DFT results

compound, symmetry, case, functional, calculated VBM–CBM gap [eV]
SnGeO4, No. 30, (001)-plane biaxial strain: -3%, PBE0@PBE, 4.29